Computed values

Fe₂MgO₆Pb [R3, No. 146] was studied in r2SCAN+U, where its O 2p orbital occupancy per atom equals 5.1 and its centre of gravity of the occupied O 2p states with respect to the top of the valence band equals -2.45 eV.
CrHf₆Sb₂ [P-62m, No. 189] was studied in r2SCAN, where its Sb 5p orbital occupancy per atom equals 3.6 and its occupied Sb 5p band center relative to the Fermi level equals -3.93 eV.
AlB₂Fe₅Mn₂ [P4/mbm, No. 127] was studied in r2SCAN, where its Mn 3d orbital occupancy per atom equals 5.5, its occupied Mn 3d band center relative to the Fermi level equals -3.11 eV, its Fe 3d orbital occupancy per atom equals 6.9, its occupied Fe 3d band center relative to the Fermi level equals -2.40 eV, its Al 3p orbital occupancy per atom equals 2.5 and its occupied Al 3p band center relative to the Fermi level equals -3.91 eV.
Ga₃HfNi₄ [P4/mmm, No. 123] was studied in r2SCAN, where its Ga 4p orbital occupancy per atom equals 2.5 and its occupied Ga 4p band center relative to the Fermi level equals -4.22 eV.
BaRh [Cmcm, No. 63] was studied in r2SCAN, where its Ba 5p orbital occupancy per atom equals 6.0, its occupied Ba 5p band center relative to the Fermi level equals -13.76 eV, its Rh 4d orbital occupancy per atom equals 8.6 and its occupied Rh 4d band center relative to the Fermi level equals -2.05 eV.
Within r2SCAN+rVV10, C₈H₁₈BrNO₂SZn [P-1, No. 2] is found to have a N 2p orbital occupancy per atom of 3.4, a centre of gravity of the occupied N 2p states with respect to the top of the valence band of -4.97 eV, a H 1s orbital occupancy per atom of 0.7, a centre of gravity of the occupied H 1s states with respect to the top of the valence band of -5.19 eV, a Zn 3d orbital occupancy per atom of 10 and a centre of gravity of the occupied Zn 3d states with respect to the top of the valence band of -4.81 eV.
Within r2SCAN+rVV10, Rb2K5O2I3 [I4/mmm] is found to have an I 5p orbital occupancy per atom of 5.7 and a centre of gravity of the occupied I 5p states with respect to the top of the valence band of -3.64 eV.
Within r2SCAN+rVV10, C11H10F3IN2O3S [P-1] is found to have a F 2p orbital occupancy per atom of 5.1 and a centre of gravity of the occupied F 2p states with respect to the top of the valence band of -5.84 eV.
Within r2SCAN, Pd₂Pt₃Sr [P6/mmm, No. 191] is found to have a Pd 4d orbital occupancy per atom of 9.3, an occupied Pd 4d band center relative to the Fermi level of -2.70 eV, a Pt 5d orbital occupancy per atom of 9.0 and an occupied Pt 5d band center relative to the Fermi level of -3.06 eV.
Ti3Rh3Ge2Si [P-62m] was studied in r2SCAN, where its Ti 3d orbital occupancy per atom equals 2.8, its occupied Ti 3d band center relative to the Fermi level equals -2.13 eV, its Rh 4d orbital occupancy per atom equals 8.3, its occupied Rh 4d band center relative to the Fermi level equals -3.36 eV, its Ge 4s orbital occupancy per atom equals 1.4 and its occupied Ge 4s band center relative to the Fermi level equals -9.74 eV.
Zr3Rh4P4 [Immm] was studied in r2SCAN, where its Zr 4d orbital occupancy per atom equals 3.1, its occupied Zr 4d band center relative to the Fermi level equals -3.30 eV, its Rh 4d orbital occupancy per atom equals 8.2, its occupied Rh 4d band center relative to the Fermi level equals -3.63 eV, its P 3p orbital occupancy per atom equals 3.6 and its occupied P 3p band center relative to the Fermi level equals -5.28 eV.
Within r2SCAN, CuLa₂Sn₃ [Cm, No. 8] is found to have a La 5d orbital occupancy per atom of 2.3, an occupied La 5d band center relative to the Fermi level of -2.04 eV, a La 4f orbital occupancy per atom of 0.1, an occupied La 4f band center relative to the Fermi level of -1.53 eV, a Cu 3d orbital occupancy per atom of 9.7 and an occupied Cu 3d band center relative to the Fermi level of -3.16 eV.